Calculations on the reaction Mo(N(CH3)2)4* → Mo(N(CH3)2)3* + N(CH3)2* on Mo(321) precovered with 5.4 Al per nm² (1.67 nm² cell) with harmonic transition-state theory on r2SCAN+rVV10//rev-vdW-DF2 (remark: the same calculation in rev-vdW-DF2 missed its lab check on clean surfaces' barriers; may be too fast, as any rise to the separated fragments isn't counted) yield a log10 of the rate constant of the forward reaction in s⁻¹ at 200 °C of 11.6, a log10 of the rate constant of the forward reaction in s⁻¹ at 300 °C of 11.9, a log10 of the rate constant of the forward reaction in s⁻¹ at 400 °C of 12.2 and a log10 of the probability of reaction per surface impingement from the gas at 300 °C of 0.0.

With harmonic transition-state theory on optB88-vdW//rev-vdW-DF2, we obtain for H$_{2}$O$_{2}$* → OOH* + H* on Rh(111) with 2.5 nm⁻² of preadsorbed N,N'-dimethylacetamidinate (1.57 nm² cell, Me-amd: N,N'-dimethylacetamidinate) (remark: the same calculation in rev-vdW-DF2 missed its lab check on clean surfaces' barriers; may be too fast, as any rise to the separated fragments isn't counted; a reactant or product has no intact minimum) a log10 of the rate constant of the forward reaction in s⁻¹ at 200 °C of 8.3, a log10 of the rate constant of the forward reaction in s⁻¹ at 300 °C of 8.9 and a log10 of the rate constant of the forward reaction in s⁻¹ at 400 °C of 9.4.

Calculations on the reaction Ir(CH2CHCH2)(CO)3* + O* → Ir(CH2CHCH2)(CO)2* + CO2* on Ir(100) with harmonic transition-state theory on rev-vdW-DF2 (remark: this method missed its lab check on barriers; only an estimate, as no saddle converged) yield a log10 k$_{fwd}$ (s⁻¹ per site, unit coverages) at 200 °C of 0.1, a log10 k$_{fwd}$ (s⁻¹ per site, unit coverages) at 300 °C of 2.4, a log10 k$_{fwd}$ (s⁻¹ per site, unit coverages) at 400 °C of 4.0 and a log10 of the backward rate constant in site⁻¹ s⁻¹ at 300 °C and unit coverages of 6.6.

With harmonic transition-state theory on rev-vdW-DF2, we obtain for the reaction Al(CH3)2Cl* → Al(CH3)2* + Cl* on Al/Sc-terminated Al3Sc(111) precovered with 2.5 (MeCp) per nm² (2.03 nm² cell) (remark: this method missed its lab check on clean surfaces' barriers; the surface itself rearranges; the layer rearranges into a higher form than its reference, and a lower one may exist; may include a further rebuilding of the surface; may be too fast, as any rise to the separated fragments isn't counted) a log10 of the rate constant of the forward reaction in s⁻¹ at 200 °C of 8.9, a log10 of the rate constant of the forward reaction in s⁻¹ at 300 °C of 9.5, a log10 of the rate constant of the forward reaction in s⁻¹ at 400 °C of 9.9 and a log10(reaction probability per collision from the gas) at 300 °C, site blocking by the layer ignored of -1.6.

Calculations on the decomposition of surface-bound CH$_{2}$NH$_{2}$ to surface-bound CH$_{2}$ and NH$_{2}$ on silicon-terminated Mo$_{5}$Si$_{3}$(110) with harmonic transition-state theory on rev-vdW-DF2 (remark: this method missed its lab check on barriers) yield a log10 of the rate constant of the forward reaction in s⁻¹ at 200 °C of 2.0, a log10 of the rate constant of the forward reaction in s⁻¹ at 300 °C of 4.0, a log10 of the rate constant of the forward reaction in s⁻¹ at 400 °C of 5.3 and a log10 of the backward rate constant in site⁻¹ s⁻¹ at 300 °C and unit coverages of -4.2.

Calculations on surface reaction Ti(CH$_{3}$)Cl$_{3}$* → TiCl$_{3}$* + CH$_{3}$* over Si-terminated C54-phase TiSi$_{2}$(111) pre-covered by 8.8 Si atoms per square nanometre (1.36 nm² cell) with harmonic transition-state theory on rev-vdW-DF2 (remark: this method missed its lab check on clean surfaces' barriers; may be too fast, as any rise to the separated fragments isn't counted) yield a log10 of the rate constant of the forward reaction in s⁻¹ at 200 °C of 9.6, a log10 of the rate constant of the forward reaction in s⁻¹ at 300 °C of 10.0, a log10 of the rate constant of the forward reaction in s⁻¹ at 400 °C of 10.3 and a log10 of the probability of reaction per surface impingement from the gas at 300 °C of -2.8.

Calculations on N,N'-dimethylacetamidinate detachment from adsorbed Al(Me-amd)(CH$_{3}$)$_{2}$ on aluminum-terminated NiAl(100), leaving Al(CH$_{3}$)$_{2}$* and Me-amd* (Me-amd: N,N'-dimethylacetamidinate) with harmonic transition-state theory on rev-vdW-DF2 (remark: this method missed its lab check on barriers; the barrier may be far too high, as the path may not begin at the reactant's lowest pose) yield a log10 of the rate constant of the forward reaction in s⁻¹ at 200 °C of 5.9, a log10 of the rate constant of the forward reaction in s⁻¹ at 300 °C of 7.4, a log10 of the rate constant of the forward reaction in s⁻¹ at 400 °C of 8.4, a log10 of the backward rate constant in site⁻¹ s⁻¹ at 300 °C and unit coverages of 6.8 and a log10 of the probability of reaction per surface impingement from the gas at 300 °C of 0.0.

Calculations on the dissociation of adsorbed SiH$_{2}$I$_{2}$ into adsorbed SiHI$_{2}$ and adsorbed H on the Si-terminated (011) surface of IrSi (b < a < c setting) precovered with 7.6 Si per nm² (1.57 nm² cell) with harmonic transition-state theory on RPBE//rev-vdW-DF2 (remark: the reactant is unbound in this method, so this means little) yield a log10 of the rate constant of the forward reaction in s⁻¹ at 200 °C of 9.9, a log10 of the rate constant of the forward reaction in s⁻¹ at 300 °C of 10.3 and a log10 of the rate constant of the forward reaction in s⁻¹ at 400 °C of 10.6.

With harmonic transition-state theory on r2SCAN+rVV10//rev-vdW-DF2, we obtain for Al(CH$_{3}$)$_{2}$Cl* → Al(CH$_{3}$)$_{2}$* + Cl* on a CoAl(110) slab (Al/Co-terminated) with a preadsorbed Cl coverage of 6.6 nm⁻² (0.91 nm² cell) (remark: the same calculation in rev-vdW-DF2 missed its lab check on clean surfaces' barriers; the energy of spin polarization is rev-vdW-DF2's; an adsorbed state may be short-lived; the program warned about an electronic state; the layer rearranges into a higher form than its reference, and a lower one may exist; no saddle, and the path may rise further; the slab's lower magnetic state isn't used; may be too fast, as any rise to the separated fragments isn't counted) a log10 of the rate constant of the forward reaction in s⁻¹ at 200 °C of 6.5, a log10 of the rate constant of the forward reaction in s⁻¹ at 300 °C of 7.6 and a log10 of the rate constant of the forward reaction in s⁻¹ at 400 °C of 8.3.

Calculations on hydrogen transfer to the surface (SiH$_{3}$N(CH$_{3}$)$_{2}$* → SiH$_{2}$N(CH$_{3}$)$_{2}$* + H*) on tetragonal MoSi$_{2}$(112) with Si termination and an initial Si adatom density of 16.9 nm⁻² (1.24 nm² cell) with harmonic transition-state theory on rev-vdW-DF2 (remark: this method missed its lab check on clean surfaces' barriers; the surface itself rearranges; the layer has a lower arrangement that the search missed; the layer rearranges into a lower form than its reference; may be too fast, as any rise to the separated fragments isn't counted) yield a log10 of the rate constant of the forward reaction in s⁻¹ at 200 °C of 2.0, a log10 of the rate constant of the forward reaction in s⁻¹ at 300 °C of 3.7 and a log10 of the rate constant of the forward reaction in s⁻¹ at 400 °C of 4.9.

With harmonic transition-state theory on r2SCAN+rVV10//rev-vdW-DF2, we obtain for HCOOH* → COOH* + H* on Ru(0001) at a precoverage of 1.3 COD per nm² (1.59 nm² cell, cod: 1,5-cyclooctadiene) (remark: the same calculation in rev-vdW-DF2 missed its lab check on clean surfaces' barriers) a log10 of the rate constant of the forward reaction in s⁻¹ at 200 °C of 12.3, a log10 of the rate constant of the forward reaction in s⁻¹ at 300 °C of 12.3, a log10 of the rate constant of the forward reaction in s⁻¹ at 400 °C of 12.4 and a log10 of the backward rate constant in site⁻¹ s⁻¹ at 300 °C and unit coverages of 2.2.

With harmonic transition-state theory on RPBE//rev-vdW-DF2, we obtain for Zr(CH$_{3}$)$_{2}$* → Zr(CH$_{3}$)* + CH$_{3}$* on the Si-terminated ZrSi$_{2}$(021) surface (c < a < b) (remark: the barrier may be too low, as DFT didn't follow the whole path) a log10 of the rate constant of the forward reaction in s⁻¹ at 200 °C of 10.3, a log10 of the rate constant of the forward reaction in s⁻¹ at 300 °C of 10.7, a log10 of the rate constant of the forward reaction in s⁻¹ at 400 °C of 11.0 and a log10 of the backward rate constant in site⁻¹ s⁻¹ at 300 °C and unit coverages of 4.1.